ordered CdS0.75Te0.25 in Pmm2 | GGA-PBEsol | Voigt–Reuss–Hill shear modulus: 16.68 GPa | Young's modulus (Voigt–Reuss–Hill average): 45.51 GPa | highest zone-center phonon frequency of the computed cell: 281.9 cm-1 | Poisson's ratio (Hill): 0.364 | longitudinal sound speed in the polycrystalline material: 3.861 km s⁻¹ | aggregate shear-wave velocity V_S: 1.783 km s⁻¹
Cs6Cl5Br in Cmmm | GGA-PBEsol | Voigt–Reuss–Hill shear modulus: 10.77 GPa | Young's modulus (Voigt–Reuss–Hill average): 27.05 GPa
Cu3AgBr4 in P-43m | PET-MAD-S 1.6+D3(BJ) (machine-learned potential) | Voigt–Reuss–Hill shear modulus: 5.17 GPa | Young's modulus (Voigt–Reuss–Hill average): 15.00 GPa | highest zone-center phonon frequency of the computed cell: 177.6 cm-1 | E_mix (ref. AgBr and CuBr, both F-43m): 7.555 meV atom⁻¹ | Poisson's ratio (Hill): 0.449 | longitudinal sound speed in the polycrystalline material: 3.222 km s⁻¹
ordered Mg0.25Hg0.5Zn0.25Te in I-4 | PBE+D3(BJ) | Voigt–Reuss–Hill shear modulus: 12.02 GPa | Young's modulus (Voigt–Reuss–Hill average): 32.82 GPa | single-crystal elastic constant C11: 49.50 GPa | single-crystal elastic constant C12: 37.06 GPa | single-crystal elastic constant C13: 35.49 GPa | single-crystal elastic constant C33: 50.36 GPa